First-principles data

VTa2C3 (space group Immm) was studied in r²SCAN, where its density of states within about 0.2 eV of the Fermi level equals 0.413 states/eV per atom.
Within PBE+D3, InCu (space group Pm-3m) (remark: doubtful) is found to have a mean Fermi velocity of 11.31 10⁵ m/s.
Within PET-OMat-S (machine-learned potential), Al5Ta3 (space group Pmmm) (+1% biaxial strain in the (001) plane) is found to have an energy relative to the unstrained cell of 1.853 meV/atom and a mean in-plane stress, positive in tension of 1.777 GPa.
Within RPBE+D3, In2SeS (space group P-3m1) is found to have a volume of 28.7 Å³/atom.
Within GGA-PBEsol, InBP2 (space group P-4m2) (+3% biaxial strain in the (001) plane) is found to have a density of states within about 0.2 eV of the Fermi level of 0.096 states/eV per atom, an energy relative to the unstrained cell of 15.25 meV/atom and a mean in-plane stress, positive in tension of 4.608 GPa.
Within GGA-PBEsol, K4CuAgP2 (space group C2/m) (+1.5% biaxial strain in the (100) plane, other dimensions held) is found to have a hole mass (harmonic mean over directions) of 1.747 m_e, an energy relative to the unstrained cell of 1.695 meV/atom and a mean in-plane stress, positive in tension of 0.759 GPa.
Within PET-OMAD-S (machine-learned potential), Mg2CdSbCl3 (space group P4/mmm) is found to have a lowest optical phonon at the zone centre (negative if imaginary) of -120.0 cm⁻¹.
ZrHf2S6 (space group P-3m1) was studied in PBE+D3(BJ) (remark: without LO-TO splitting), where its highest zone-center phonon frequency equals 349 cm-1.